formula, space group, system, method, remark, result
cubic InP, "F-43m, cubic", "Mg_In-Si_In associate, charge 0, atom: Mg with 4 P at 2.49 to 2.58 Å, part of the defect", HSE06 ΔSCF on r2SCAN geometries, "such values missed their lab check, which had only other elements; one k-point can split like atoms by about 0.3 eV; the frozen core may make Mg's shifts 10 to 20% too large", Mg 2p core-level binding energy shift relative to substitutional Mg on the In site in charge state -1 0.40 eV
alpha-Al2O3, "R-3c, rhombohedral", "Mg_Al-Y_Al associate, charge -1, atom: Mg with 6 O at 1.92 to 2.11 Å, part of the defect", PBEsol ΔSCF on r2SCAN geometries, "such values missed their lab check, which had only other elements; the frozen core may make Mg's shifts 10 to 20% too large", Mg 2p core-level binding energy shift relative to substitutional Mg on the Al site in charge state -1 0.02 eV